We ran SevenNet-0 (machine-learned potential) on tetragonal Ti₃Ru₂Fe (P4/mmm) and found that its formation enthalpy is -0.67 eV/atom.

When monoclinic IrCo₃Te₈ (C2/m) is calculated with MS-PBEl (remark: doubtful: it includes the strain energy of another functional's geometry), the formation enthalpy is -0.27 eV/atom.

When tetragonal Ti₈Fe₆IrRh (I4/mmm) is calculated with PET-OMat-S (machine-learned potential), the formation enthalpy is -0.52 eV/atom.

We ran LDA on orthorhombic Mg₄Sn₃ (Immm) (remark: doubtful: it includes the strain energy of another functional's geometry) and found that its formation enthalpy is -0.15 eV/atom.

We ran PBEsol on trigonal Ag₄Zn₄In₃Ga (P3m1) and found that its formation enthalpy is 0.04 eV/atom.

When hexagonal Ti₄GeC₂Bi (P6̄m2) is calculated with r²SCAN, the formation enthalpy is -0.75 eV/atom.

When a sheet of Zr4TaS10 (C2/m) (1 layer) is calculated with HSE06+D3(BJ) (remark: doubtful: it includes the strain energy of another functional's geometry), the formation enthalpy is -1.56 eV/atom.

When hexagonal ordered InP₀.₅As₀.₅ (P6̄m2) is calculated with r²SCAN, the formation enthalpy is -0.06 eV/atom.

When tetragonal Mg₃AgCu₂ (P4/mmm) is calculated with r2SCAN+SOC (remark: doubtful: it includes the strain energy of another functional's geometry), the formation enthalpy is -0.11 eV/atom.

We ran PET-OMAD-S (machine-learned potential) on BaPt2AsSb (P21/m) and found that its formation enthalpy is -0.80 eV/atom.

We ran GAM on tetragonal HfTi₅Ni₄Zn₂ (I4/mmm) (remark: doubtful: it includes the strain energy of another functional's geometry) and found that its formation enthalpy is -0.19 eV/atom.

We ran r²SCAN on cubic FeNi₂O₄ (Fd3̄m) (remark: doubtful: two programs disagree under PBEsol) and found that its formation enthalpy is -1.28 eV/atom.

We ran LDA on tetragonal AgZnPS₄ (I4̄) (remark: doubtful: it includes the strain energy of another functional's geometry) and found that its formation enthalpy is -0.45 eV/atom.

When tetragonal Ba₃Ti₂O₆ (I4/mmm) is calculated with optPBE-vdW (remark: doubtful: it includes the strain energy of another functional's geometry), the formation enthalpy is -3.10 eV/atom.

We ran PET-OMat-S (machine-learned potential) on CoPt2Si3 (P21/m) and found that its formation enthalpy is -0.54 eV/atom.

We ran LDA on Tl2ZnF4 (I4/mmm) and found that its formation enthalpy is -2.10 eV/atom.